* La3AlO in Pm-3m: PBEsol mean linear thermal expansion coefficient at 300 K (full QHA, PBEsol) 9.9 10⁻⁶/K, fraction of the positive thermal expansion canceled by negative-Grüneisen modes at 300 K (PBEsol) 0.0 %, magnitude of the PBEsol isochoric thermal pressure coefficient γV at 300 K 2.05 MPa/K
* AgCaSn in Pnma, No. 62: PBEsol mean linear thermal expansion coefficient at 300 K (full QHA, PBEsol) 18.8 10⁻⁶/K, fraction of the positive thermal expansion canceled by negative-Grüneisen modes at 300 K (PBEsol) 0.0 %, PBEsol-calculated average linear TEC mismatch with a 21 × 10⁻⁶ K⁻¹ target at T = 300 K 3.9 10⁻⁶/K
* Lu2Ni2Zn15 in R-3m, No. 166: PBEsol mean linear thermal expansion coefficient at 300 K (full QHA, PBEsol) 21.0 10⁻⁶/K, fraction of the positive thermal expansion canceled by negative-Grüneisen modes at 300 K (PBEsol) 0.0 %, PBEsol-calculated average linear TEC mismatch with a 21 × 10⁻⁶ K⁻¹ target at T = 300 K 2.4 10⁻⁶/K
* ZrBeSi in P63/mmc: PBEsol, fully quasi-harmonic mean linear thermal expansion coefficient at 300 K (full QHA, PBEsol) 7.3 10⁻⁶/K